* α-cristobalite SiO2(101) with 4.9 single silanols per nm², etch step (*NH)SiF(CH3)2 + HF(g) + H2O(g) → *NH2 + H2O(g) + SiF2(CH3)2(g) (HF breaking the last Si-N back bond, with H2O as the proton's relay), 1.63 nm² cell: HSE06-D3(BJ)//r2SCAN+rVV10 with a ωB97M-V cluster correction (remark: r2SCAN+rVV10 missed its lab check on barriers; a higher saddle may lie on the way) ΔE‡ relative to the adsorbed reactants 0.77 eV, ΔETS vs. isolated reactants -0.47 eV, reverse barrier height measured from the adsorbed product state 0.96 eV, overall activation energy (maximum energy rise from any state to any later state, desorption included) 0.95 eV
* chlorine-passivated (2×1) reconstruction of the germanium (001) surface, outside the reaction site, reaction SnH4(g) → SnH3* + H* (dissociative adsorption) at the two atoms of one dimer (bare Ge and bare Ge), 2.56 nm² cell: rev-vdW-DF2//r2SCAN+rVV10 (remark: r2SCAN+rVV10 missed its lab check on barriers) forward reaction barrier from the adsorbed state 0.30 eV, energy of the transition state above the separated reactants -0.49 eV, reverse barrier height Eb,rev 1.21 eV
* β-Si3N4(0001) with 6.0 Si-H and 6.0 NH per nm², etch step (*N)2(*NH)SiH + HF(g) + H2O(g) → (*N)(*NH)SiHF + *NH + H2O(g) (HF breaking the Si-N back bond (to *N), with H2O as the proton's relay), 1.50 nm² cell: HSE06-D3(BJ)//r2SCAN+rVV10 with a ωB97M-V cluster correction (remark: r2SCAN+rVV10 missed its lab check on barriers) ΔE‡ relative to the adsorbed reactants 0.93 eV, ΔETS vs. isolated reactants 0.03 eV, reverse barrier height measured from the adsorbed product state 0.33 eV